Computed values

Within r2SCAN meta-GGA, SrAl4Sb2O12 (I4/m, #87) is found to have a strongest Raman line of 782 cm-1, a strongest Raman line percent of area of 23, a strongest Raman line efficiency of 58 ×10⁻⁹ per cm per sr, a total Raman efficiency of 250 ×10⁻⁹ per cm per sr and a mean electronic permittivity of 3.25.
NiAs-type CoSb (P63/mmc) was studied in r2SCAN meta-GGA, where its strongest Raman line equals 149 cm-1.
Within r2SCAN meta-GGA, α-LiNbWO6 is found to have a strongest Raman line of 975 cm-1, a strongest Raman line percent of area of 21, a strongest Raman line efficiency of 460 ×10⁻⁹ per cm per sr, a total Raman efficiency of 2200 ×10⁻⁹ per cm per sr and a mean electronic permittivity of 4.97.
kukharenkoite-(La) (Ba2La(CO3)3F) was studied in r2SCAN meta-GGA, where its strongest Raman line equals 254 cm-1, its strongest Raman line percent of area equals 12, its strongest Raman line efficiency equals 27 ×10⁻⁹ per cm per sr, its total Raman efficiency equals 220 ×10⁻⁹ per cm per sr and its mean electronic permittivity equals 2.93.